Calculated properties

r2SCAN + spin-orbit coupling run on MnIr2 in Pnma finished: magnetic anisotropy constant = 10.4 MJ/m³, magnetic anisotropy energy = 2.7 meV per magnetic atom
HSE run on C in Fd-3m, As on C's site next to Ge on C's site (remark: As_C–Ge_C(-1) is lower with its parts further apart; shallow levels aren't counted) finished: lowest stable charge = -1 e
r²SCAN run on pyrochlore iridate Eu2Ir2O7, 193Ir Mössbauer spectrum finished: quadrupole splitting (Ir) = -2.51 mm/s, field gradient Vzz (Ir) = -16.3 ×10²¹ V/m², field gradient's asymmetry (Ir) = 0.00
r2SCAN+rVV10 with HSE06 band edges run on cubic Ar(100)/tetragonal PbClF(001) interface (remark: this method missed its lab check) finished: conduction offset (film less substrate) = 3.37 eV
r2SCAN+U run on szomolnokite (FeSO4·H2O) in C2/c, at 300 K finished: median free path (heat carriers) = 14 nm, median lifetime (heat carriers) = 5.1 ps
r2SCAN+rVV10 run on C30H30HgN4 in P-1, No. 2 finished: field gradient Vzz (Hg) = -116 ×10²¹ V/m², field gradient's asymmetry (Hg) = 0.17, quadrupole coupling size (Hg) = 1087 MHz, highest NQR line (Hg) = 546 MHz
r²SCAN run on BaAu4Bi in F-43m, No. 216 finished: field gradient Vzz (Au) = -21.6 ×10²¹ V/m², field gradient's asymmetry (Au) = 0.00, quadrupole coupling size (Au) = 285 MHz, highest NQR line (Au) = 143 MHz
r2SCAN+rVV10 with HSE06 band edges run on hexagonal Re(0001) on rhombohedral GeTe(11-20) (remark: this method failed a lab check: a barrier's change between two metals on one substrate) finished: hole barrier = 0.25 eV
r²SCAN run on Pu2(CN2)N2 in P-3m1, No. 164 finished: electrons per atom (filled shells, N 2p) = 3.8, band centre from the valence band top (filled shells, N 2p) = -3.63 eV
r2SCAN+rVV10 with HSE06 band edges run on Nb(110) on LaScO3(010) (orthorhombic perovskite structure) finished: electron barrier = 2.10 eV
r²SCAN run on Cu2AuSi in Pmmm, No. 47 finished: field gradient Vzz (Au) = 2.79 ×10²¹ V/m², field gradient's asymmetry (Au) = 0.82
HSE06 + spin-orbit coupling run on CuIn2AsS2 in I-4m2, No. 119, mobile holes (h⁺) finished: highest power factor over relaxation time (with a coefficient of at least 100 microvolt per K, 300 K) = 15 ×10¹⁰ W/(m K² s)
r²SCAN run on kesterite Cu2ZnSnS4, neutral vacancy on the Sn sublattice (VSn), Sn-rich (remark: ends as Cu on Sn's site beside a vacancy of Cu) finished: change of net moment = 0.0 μB
HSE06 with a spin-orbit shift run on PbI2 on BiTeCl finished: calculated lower sheet's gap = 1.337 eV, calculated upper sheet's gap = 2.450 eV
r2SCAN + spin-orbit coupling run on D024 TiPt3 in P63/mmc, No. 194, mobile electrons (remark: The undoped crystal's own electrons and holes change the coefficient by 10 μV/K or more up to 10²¹ per cm³ at 300 K, up to 10²¹ at 600 K and up to 10²¹ at 900 K, and the second set's often at heavier doping and lower temperature too. Those values, of which some even have their sign reversed, hang on the overlap, and on giving electrons and holes the same relaxation time) finished: Seebeck coefficient at 900 K (doping 1e+21 per cm³) = 8 μV/K
HSE run on MgAgAs-type ScAuSn, substitutional Cr on the Sc site (CrSc) finished: transition level above valence band (0/-1) = 0.02 eV, transition level below conduction band (0/-1) = 0.29 eV, transition level above valence band (-1/-2) = 0.26 eV, transition level below conduction band (-1/-2) = 0.04 eV
r2SCAN + spin-orbit coupling run on V2RuRh in Amm2, No. 38 finished: orbital moments (spins along c, Ru) = 0.000 μB, orbital moments (spins along a, Ru) = 0.003 μB
r2SCAN+rVV10 run on MgxMn1−xSe (x = 0.25) in P63mc, No. 186, substitutionally disordered alloy finished: mean sizes of spin moments in atomic spheres (Mn) = 4.26 μB
HSE run on BaCeAgSeS2 in Cmcm finished: calculated band gap = 2.55 eV
r2SCAN+rVV10 run on K2OsBr6 in C2/m, No. 12, 189Os Mössbauer spectrum finished: quadrupole coupling (Os) = 24.71 mm/s, field gradient Vzz (Os) = 34.7 ×10²¹ V/m², field gradient's asymmetry (Os) = 0.10
r2SCAN + spin-orbit coupling run on Fe14NiIr in Cmmm, No. 65 finished: orbital moments (spins along b, Ni) = 0.059 μB, orbital moments (spins along b, Ir) = 0.070 μB, orbital moments (spins along c, Ir) = 0.072 μB
r²SCAN run on Y5Ni2Te in I4/mcm finished: electrons outside the atoms per formula unit = 0.14
r²SCAN run on K2AmO3 in C2/m, No. 12 finished: nearest neighbours (Am–O) = 2.23 Å, nearest neighbours (K–O) = 2.60 Å
r²SCAN run on SrF3 in Cmcm, No. 63 finished: other spins edge below the valence band top = 0.15 eV, other spins edge above the conduction band bottom = 6.99 eV